Computed values

Calculations on amorphous Si0.7Zr0.3O2 on Si with dielectric-dependent PBE0 (remark: a learned potential made the glass; this method failed its lab check) yield a calculated insulator gap of 8.192 eV.
With dielectric-dependent PBE0, we obtain for the InP–Ta₀.₉Sr₀.₁O₁.₇₁N₀.₄₃ interface (remark: a learned potential made the glass; this method failed its lab check) a calculated insulator gap of 4.357 eV.